DFT results

r²SCAN predicts that In2NAs(11-20) (R3m) (slab thickness = 5.8 Å) has an ionization potential of 4.99 eV.